Computed values

MnH₂P₂O₇ (manganese dihydrogen pyrophosphate) (space group C2/c)
functional: r²SCAN+U
rms displacement at 298 K (P, a): 0.080 Å
rms displacement at 298 K (P, b): 0.077 Å
rms displacement at 298 K (P, c): 0.087 Å
rms displacement at 298 K (O, a): 0.111 Å
rms displacement at 298 K (O, b): 0.096 Å
rms displacement at 298 K (O, c): 0.116 Å